Simulation summary

Task: estimate the HSE06 result for a (100)-oriented Sn₄In₂NiSc₂ surface in No. 65 (4.2-Å-thick slab).
Answer: work function φ 4.26 eV

Task: estimate the HISS result for the neutral aluminum vacancy in AlInBSb₃ in No. 44 (30-site supercell).
Answer: D(E) averaged from about 0.4 eV below to about 0.4 eV above EF 0.197 states/eV per atom

Task: estimate the r2SCAN result for the (101) surface of NiAu2Zn3 in P4/mmm (8.6 Å film).
Answer: specific surface energy 1.21 J m⁻²

Task: estimate the DD-r2SCANH result for gold on the nickel site (next to 4 C) in NiCsC₂N₂Cl in No. 139 (1-in-4 replacement).
Answer: max. atomic spin moment ms 1.737 μB

Task: estimate the HSE06 result for selenium on the nitrogen site in ε-tricobalt nitride (1-in-6 replacement) (remark: doubtful: the cell isn't fully relaxed).
Answer: D(E) averaged from about 0.4 eV below to about 0.4 eV above EF 0.176 states/eV per atom, degree of spin polarisation around EF 18.64 %, net μ_spin per cell 39 μB and max. atomic spin moment ms 2.280 μB

Q: What does r2SCAN+rVV10 give for a neutral Fe vacancy in YFeSi in P4/nmm (24-atom cell)?
A: The D(E) averaged from about 0.4 eV below to about 0.4 eV above EF is 0.770 states/eV per atom.

Q: What does r2SCAN+rVV10 give for a (100)-oriented SnNi₂BaSb surface in No. 129 (9.0-Å-thick slab)?
A: The work function φ is 3.75 eV.

Task: estimate the PBEsol result for the (10-10) surface of Co3AuSn2 in P-3m1 (7.5 Å film).
Answer: work function φ 4.61 eV